We ran HISS on As on Al's site near the interface of Al2O3 on cation-terminated In0.5Ga0.5As(001) (1.5 Å into the amorphous Al2O3 from interface 1, the upper cation-terminated (001) face of In0.5Ga0.5As against Al2O3, at a site bonded to 4 O) (remark: one site in one model; shallow levels aren't counted) and found that its stable charge across the gap of In0.5Ga0.5As is 0.00 e.

When P at the In site near the interface of pseudomorphic In0.5Ga0.5As on an InP(001) substrate (6.8 Å deep in InP, measured from interface 1, 4-fold coordinated by P) is calculated with r2SCAN meta-GGA (remark: one site in one model; shallow levels aren't counted), the stable charge across the gap of In0.5Ga0.5As is 2 e.